DFT results

| formula | case | method | remark | result |
|---|---|---|---|---|
| SiHCl2 adsorbed on Si-terminated CoSi2(111) precovered with 3.4 (EtCp) per nm² | 1.49 nm² cell | optB88-vdW//rev-vdW-DF2 | the same calculation in rev-vdW-DF2 missed its lab check on clean surfaces; the layer has a lower arrangement that the search missed | formation energy (against HCl(g), SiH4(g) and H2(g)) -2.47 eV |
| OH on Cp-precovered Ir(111) (1.9 Cp/nm²) | 1.61 nm² cell | RPBE//rev-vdW-DF2 | the same calculation in rev-vdW-DF2 missed its lab check on clean surfaces; the layer has a lower arrangement that the search missed | formation energy (against H2O(g) and H2(g)) 0.60 eV |
| CH3CHI on ruthenium(0001) with a chd precoverage of 1.9 per nm² | 1.59 nm² cell, chd: 1,3-cyclohexadiene | optB88-vdW//rev-vdW-DF2 | the same calculation in rev-vdW-DF2 missed its lab check on clean surfaces; an adsorbed state may be short-lived | formation energy (against CH4(g), HI(g) and H2(g)) 1.95 eV |
| O interstitial near SiO2 on polar-face 4H-SiC | 0.7 Å into the amorphous SiO2 from interface 1, the Si face, (0001), of 4H-SiC against SiO2, bonded to 1 C + 1 Si at charge +2, bonded to 1 Si at charge -2, Fermi level at the VBM of 4H-SiC, against O2 molecules | DFT (r2SCAN) | one site in one model; not checked against measurements | formation energy (charge +2) -3.91 eV; formation energy (charge +1) -3.73 eV; formation energy (charge 0) -3.58 eV; formation energy (charge -1) -0.40 eV; formation energy (charge -2) 2.48 eV |